DFT results

With MACE-MPA-0 (machine-learned potential), we obtain for Ni6SiV (P4/mmm) (-0.8% uniaxial strain along [100]) a volume per atom of 11.0 Å³/atom.
With DFT-r2SCAN, we obtain for Co5PdFe2 (R3m) a volume per atom of 11.8 Å³/atom.